Simulation summary

[HSE] alpha-Al₂O₃, Bi-on-Al substitution, charge +1, spin 1/2, about C3 symmetry, nucleus: Al with 6 O at 1.82 to 2.00 Å, 3.43 Å from the atom with the most spin, mean of 3 alike (remark: the isotropic part lacks core polarization): isotropic ²⁷Al hyperfine coupling a = -4.10 MHz, axial ²⁷Al hyperfine coupling b (A∥ = a + 2b) = 0.47 MHz
[DD-PBE0 on HSE06 geometries] w-AlN, W-on-Al substitution, charge 0, spin 3/2, about Cs symmetry, nucleus: Al with 4 N at 1.88 to 1.90 Å, 3.2 Å from the atom with the most spin (remark: the ground state is unsure; the isotropic part lacks core polarization): isotropic ²⁷Al hyperfine coupling a = 7.00 MHz, axial ²⁷Al hyperfine coupling b (A∥ = a + 2b) = 0.45 MHz
[DD-PBE0 on HSE06 geometries] rutile SnO₂, Al–Zn defect pair (Al(Sn)–Zn(Sn)), charge -2, spin 1/2, about Cs symmetry, nucleus: Al with 6 O at 1.88 to 2.01 Å, part of the defect, 2.01 Å from the atom with the most spin (remark: the isotropic part lacks core polarization): isotropic ²⁷Al hyperfine coupling a = -16.9 MHz, axial ²⁷Al hyperfine coupling b (A∥ = a + 2b) = 1.06 MHz
[r²SCAN on HSE06 geometries] baddeleyite (ZrO₂), Al–Y defect pair (Al(Zr)–Y(Zr)), charge -1, spin 1/2, about C1 symmetry, nucleus: Al with 6 O at 1.86 to 2.12 Å, part of the defect, 1.89 Å from the atom with the most spin (remark: this charge is never the stable one; the isotropic part lacks core polarization): isotropic ²⁷Al hyperfine coupling a = -13.5 MHz, axial ²⁷Al hyperfine coupling b (A∥ = a + 2b) = 0.74 MHz